{"formula": "Pd_ad on free-standing monolayer PdSe2 (pentagonal)", "xc": "rev-vdW-DF2", "remark": "not checked against measurements", "formation energy of the neutral defect relative to bulk fcc Pd [eV]": 1.37, "energy of formation when neutral, selenium-rich environment [eV]": 1.75, "energy of formation when neutral, palladium-rich environment [eV]": 1.37}
{"formula": "Co on W's site beside a vacancy of Se in free-standing monolayer 2H-WSe2", "xc": "rev-vdW-DF2", "remark": "not checked against measurements", "formation energy when neutral (from hcp Co, bcc W and solid Se) [eV]": 4.20}
{"formula": "Y adatom on a freestanding 2H-WS2 monolayer", "xc": "r2SCAN+rVV10", "remark": "the same atoms are lower as another defect; not checked against measurements", "ΔHf for q = 0 with hcp Y as the reservoir [eV]": 2.30}
{"formula": "an adatom of Ti on free-standing monolayer 2H-WTe2", "xc": "r2SCAN+rVV10", "remark": "the same atoms are lower as another defect; not checked against measurements", "ΔHf for q = 0 with hcp Ti as the reservoir [eV]": 2.26}
{"formula": "substitutional O on the S site in freestanding 1T-HfS2 monolayer", "xc": "rev-vdW-DF2", "remark": "a lower bound, as the guest's own compounds aren't counted; not checked against measurements", "E^f(q = 0) at the Hf-rich limit, O chemical potential set by gaseous O2 [eV]": -4.93, "E^f(q = 0) at the S-rich limit, O chemical potential set by gaseous O2 [eV]": -2.58}
{"formula": "Al_B–V_N complex in free-standing monolayer h-BN", "xc": "rev-vdW-DF2", "remark": "a lower bound, as the guest's own compounds aren't counted; not checked against measurements", "formation energy of the neutral defect under B-rich conditions, with μ_Al referenced to fcc Al [eV]": 4.69, "formation energy of the neutral defect under N-rich conditions, with μ_Al referenced to fcc Al [eV]": 4.69}
{"formula": "2H-MoSe2 (monolayer, free-standing), defect: CN_Se", "xc": "HSE", "remark": "a lower bound, as the guest's own compounds aren't counted; not checked against measurements", "neutral-defect formation energy (molybdenum-rich, C from graphite, N from gaseous N2) [eV]": 2.41, "neutral-defect formation energy (selenium-rich, C from graphite, N from gaseous N2) [eV]": 3.56}
{"formula": "an adatom of S on free-standing monolayer 1T-SnS2", "xc": "r2SCAN+rVV10", "remark": "not checked against measurements", "formation enthalpy of the neutral defect relative to α-S [eV]": 0.95, "energy of formation when neutral, tin-rich environment [eV]": 1.64, "energy of formation when neutral, sulfur-rich environment [eV]": 0.95}